the BiAl0.75Sc0.25O3/calcium titanate heterojunction on BiAl0.75Sc0.25O3(001) was studied in a dielectric-dependent hybrid + spin-orbit coupling, where its valence band discontinuity ΔE_v (positive if higher in the first layer) equals 0.969 eV, its calculated E_g(first layer) equals 3.084 eV and its calculated E_g(second layer) equals 3.901 eV.
Within r²SCAN+rVV10 with HSE06 band edges, rhombohedral RbSmSe2 (10-14) grown on chalcopyrite copper indium telluride (110) (remark: 4f levels left out) is found to have a valence band discontinuity ΔE_v (positive if higher in the film) of -1.06 eV and a conduction band discontinuity ΔE_c (positive if higher in the film) of 0.62 eV.
hexagonal Al5C3N (0001)/trigonal barium zincate (10-10) was studied in r²SCAN+rVV10, where its ideal work of separation (W_sep) equals 1.85 J m⁻², its minimum distance across the interface d_min equals 1.84 angstrom and its potential step due to the interface dipole equals 0.14 eV.
Within r²SCAN+rVV10, hexagonal cadmium selenide (10-10)/cubic gallium nitride (100) is found to have an ideal work of separation (W_sep) of 1.69 J m⁻², a minimum distance across the interface d_min of 2.16 angstrom and a potential step due to the interface dipole of 1.28 eV.
monoclinic Nb2Se3 (10-1)/orthorhombic rhodium(III) oxide (001) was studied in r²SCAN+rVV10, where its minimum distance across the interface d_min equals 1.97 angstrom and its potential step due to the interface dipole equals -0.95 eV.
Within r²SCAN+rVV10, La-terminated lanthanum oxyorthosilicate (010) covered by iron (110) is found to have an equilibrium interfacial distance d_0 of 1.79 angstrom.
Within r²SCAN+rVV10, F-43m InSb(110) on P213 OsSi(110) is found to have an ideal work of separation (W_sep) of 2.00 J m⁻², a minimum distance across the interface d_min of 2.73 angstrom and a potential step due to the interface dipole of -1.39 eV.
niobium monoboride in contact with aluminum arsenide (110) was studied in r²SCAN with HSE06 band edges (remark: this method failed its lab check), where its E_c − E_F at the interface equals 0.86 eV and its E_F − E_v at the interface equals 1.13 eV.